At the PBEsol+DMFT level, a (110)-oriented MnCs2Br6 surface (space group Fm-3m) (film 11.2 angstroms in thickness) shows a largest screened d-shell local moment in the paramagnetic phase of 3.441 μB and a max. instantaneous d moment of 3.640 μB.
According to PBEsol+DMFT, Ni2CoPt12 (space group I4/m) has a largest screened d-shell local moment in the paramagnetic phase of 1.680 μB, a max. instantaneous d moment of 1.933 μB and a quasiparticle mass renormalisation of 1.853.
According to PBEsol+DMFT, BaRhBiO6 (space group P312) has a largest screened d-shell local moment in the paramagnetic phase of 1.265 μB and a max. instantaneous d moment of 1.828 μB.
According to PBEsol+DMFT, a (110)-oriented CuNiSc surface (space group I4mm) (film 11.3 angstroms in thickness) has a largest screened d-shell local moment in the paramagnetic phase of 0.093 μB, a max. instantaneous d moment of 0.993 μB and a quasiparticle mass renormalisation of 1.128.
At the PBEsol+DMFT level, Au substituting for Fe in Hf2Fe3Pt (space group P63/mmc) (1 in 18) shows a largest screened d-shell local moment in the paramagnetic phase of 0.942 μB and a max. instantaneous d moment of 2.010 μB.
According to PBEsol+DMFT, MoSi2O6 (space group C2/c) has a largest screened d-shell local moment in the paramagnetic phase of 0.191 μB and a max. instantaneous d moment of 1.609 μB.
According to PBEsol+DMFT, Fe13Ge3 (space group Pm-3m) has a largest screened d-shell local moment in the paramagnetic phase of 2.307 μB and a max. instantaneous d moment of 2.570 μB.
According to PBEsol+DMFT, CoFeSi (space group Pnma) has a largest screened d-shell local moment in the paramagnetic phase of 0.788 μB, a max. instantaneous d moment of 1.855 μB and a quasiparticle mass renormalisation of 1.808.
At the PBEsol+DMFT level, Ti4Co7Ge6 (space group Im-3m) shows a largest screened d-shell local moment in the paramagnetic phase of 0.160 μB and a max. instantaneous d moment of 1.611 μB.
At the PBEsol+DMFT level, Ta2Fe3Co (space group R-3m) shows a largest screened d-shell local moment in the paramagnetic phase of 0.816 μB and a max. instantaneous d moment of 1.984 μB.
According to PBEsol+DMFT, a (10-10) film of AlInPt4Y2 (roughly 8 Å in thickness, outermost Pt sites occupied by Co) has a largest screened d-shell local moment in the paramagnetic phase of 1.022 μB, a max. instantaneous d moment of 1.605 μB and a quasiparticle mass renormalisation of 2.542.
According to PBEsol+DMFT, CuCo4 (space group I4/mmm) has a largest screened d-shell local moment in the paramagnetic phase of 0.969 μB and a max. instantaneous d moment of 1.657 μB.
According to PBEsol+DMFT, a (100)-oriented GaZnTiZr surface (space group I-4m2) (film 4.1 angstroms in thickness) has a largest screened d-shell local moment in the paramagnetic phase of 1.015 μB and a max. instantaneous d moment of 1.867 μB.
According to PBEsol+DMFT, Pd4Pt2Fe4CrMn (space group P-1) has a largest screened d-shell local moment in the paramagnetic phase of 3.886 μB and a max. instantaneous d moment of 4.013 μB.
At the PBEsol+DMFT level, a magnesium dopant on a tantalum site (Mg_{Ta}) in L12 Co3Ta (sublattice concentration 1/8) shows a largest screened d-shell local moment in the paramagnetic phase of 0.287 μB and a max. instantaneous d moment of 1.447 μB.
According to PBEsol+DMFT, a (001)-oriented Fe4HfGe6 surface (space group I-42m) (film 4.3 angstroms in thickness) has a largest screened d-shell local moment in the paramagnetic phase of 2.334 μB and a max. instantaneous d moment of 2.692 μB.
According to PBEsol+DMFT, FeCd4OSe4 (space group I-4) has a largest screened d-shell local moment in the paramagnetic phase of 3.435 μB and a max. instantaneous d moment of 3.493 μB.
At the PBEsol+DMFT level, NiTeO (space group P4/nmm) shows a largest screened d-shell local moment in the paramagnetic phase of 1.727 μB and a max. instantaneous d moment of 1.828 μB.
According to PBEsol+DMFT, Zn8Co (space group P-62m) has a largest screened d-shell local moment in the paramagnetic phase of 0.479 μB, a max. instantaneous d moment of 1.356 μB and a quasiparticle mass renormalisation of 1.585.
According to PBEsol+DMFT, L12 Ni3Mn has a largest screened d-shell local moment in the paramagnetic phase of 3.337 μB and a max. instantaneous d moment of 3.540 μB.
At the PBEsol+DMFT level, a (100)-oriented CoRh8 surface (space group I4/mmm) (film 8.0 angstroms in thickness) (remark: not the ground state) shows a largest screened d-shell local moment in the paramagnetic phase of 1.069 μB, a max. instantaneous d moment of 1.779 μB and a quasiparticle mass renormalisation of 1.550.
At the PBEsol+DMFT level, layered perovskite VSr2O4 shows a largest screened d-shell local moment in the paramagnetic phase of 0.700 μB and a max. instantaneous d moment of 1.579 μB.
At the PBEsol+DMFT level, an arsenic dopant on a molybdenum site (As_{Mo}) (site 1 of 2) in molybdenum mononitride (space group P63/mmc) (sublattice concentration 1/16) shows a largest screened d-shell local moment in the paramagnetic phase of 0.121 μB and a max. instantaneous d moment of 1.672 μB.
According to PBEsol+DMFT, Co2CrGe Heusler alloy has a largest screened d-shell local moment in the paramagnetic phase of 2.845 μB and a max. instantaneous d moment of 3.226 μB.